1. GePt$_8$(100) surface (No. 139), t$_{film}$ = 8.3 Å: r2SCAN meta-GGA surface energy γ 1.63 J/m^2
2. Ag$_2$InY$_3$(101) surface (No. 123), t$_{film}$ = 10.3 Å: HSE06 hybrid DFT (remark: doubtful: it includes the strain energy of another functional's geometry) surface energy γ 1.22 J/m^2
3. Ba$_2$CuN$_2$(100) surface (No. 139), t$_{film}$ = 6.0 Å: r2SCAN+SOC surface energy γ 0.96 J/m^2
4. Ag$_4$Au$_3$(010) surface (No. 71), t$_{film}$ = 4.1 Å: HSE06 hybrid DFT (remark: doubtful: it includes the strain energy of another functional's geometry) surface energy γ 0.94 J/m^2
5. CoGeMn(10$\bar{1}$0) surface (No. 189), t$_{film}$ = 5.3 Å: MACE-MPA-0 (machine-learned potential) surface energy γ 1.71 J/m^2
6. Au$_2$Ga$_2$LaZn(11$\bar{2}$0) surface (No. 164), t$_{film}$ = 8.8 Å: r2SCAN+D3(BJ)-ATM surface energy γ 1.18 J/m^2
7. GaI$_5$Na$_4$(100) surface (No. 12), t$_{film}$ = 13.1 Å: HISS (remark: doubtful: it includes the strain energy of another functional's geometry) surface energy γ 0.27 J/m^2
8. SrMg4Ga2 (Cmmm), (100) surface, 9.0 Å film: PET-OMAD-S (machine-learned potential) surface energy γ 0.79 J/m^2
9. HgK$_2$Te$_2$(010) surface (No. 12), t$_{film}$ = 10.6 Å: DFT (PBEsol) surface energy γ 0.13 J/m^2
10. Co$_4$Ga$_5$Mn(110) surface (No. 123), t$_{film}$ = 5.9 Å: DFT (PBEsol) surface energy γ 1.79 J/m^2
11. Mo$_6$Ta(0001) surface (No. 166), t$_{film}$ = 12.7 Å: EAM (force field) surface energy γ 2.67 J/m^2
12. Sc5Au4In (P4/mmm), (101) surface, 6.6 Å film: DFT-LDA (remark: doubtful: it includes the strain energy of another functional's geometry) surface energy γ 1.70 J/m^2
13. YNi4Sb2 (P42/mnm), (100) surface, 3.7 Å film: optPBE-vdW (remark: doubtful: it includes the strain energy of another functional's geometry) surface energy γ 1.34 J/m^2
14. BiCuMnSe$_3$(010) surface (No. 11), t$_{film}$ = 7.9 Å: DFT (PBEsol) (remark: not the ground state) surface energy γ 0.31 J/m^2
15. AlAs$_2$Ga$_2$P(010) surface (No. 44), t$_{film}$ = 7.9 Å: r2SCAN+D3(BJ) (remark: doubtful: it includes the strain energy of another functional's geometry) surface energy γ 0.96 J/m^2
16. As$_2$K$_2$PbSn(11$\bar{2}$0) surface (No. 156), t$_{film}$ = 8.4 Å: r2SCAN meta-GGA surface energy γ 0.42 J/m^2